Computed values

Crystal & Symmetry & Functional & Density of states within about 0.4 eV of the Fermi level [states/eV per atom] \\
\hline
NbVReMoB4 & Amm2, no. 38 & vdW-DF-cx & 0.438 \\